Compound, Symmetry, Functional, Remark, Hole mass (harmonic mean over directions) [m_e]
SnTi₂Ba₃O₉, "Cmmm, orthorhombic", r²SCAN, doubtful, 1.242